Calculated properties

formula & system & theory & remark & result \\
\hline
Mg at the (11-22)[1-100] symmetric tilt grain boundary in hcp Ru & 1.06 solute atoms per nm² & DFT (PBEsol) & the same calculation in r2SCAN missed its lab check & segregation energy at the most favorable segregation site, referenced to the lowest-energy bulk Ru site (negative means segregation is favorable) -0.50 eV \\
Sb interface diffusion at the Ru(0001) ∥ TiN(111) CSL interface (Ti termination) & matched at 16:13 surface cells, rotated by 13.9°, TiN strained by 0.3% and 0.3% & RPBE & the same calculation in r2SCAN missed its lab check; an idealized interface & segregation energy referenced to the solute's lowest-energy site in bulk Ru (negative values favor segregation) -0.83 eV \\
Mn diffusion along the coincidence interface of Ru(0001) with β-Si3N4(0001) & matched at 25:3 surface cells, rotated by 30°, Si3N4 strained by 2.6% and 2.6% & RPBE & the same calculation in r2SCAN missed its lab check; an idealized interface & segregation energy referenced to the solute's lowest-energy site in bulk Ru (negative values favor segregation) -0.55 eV \\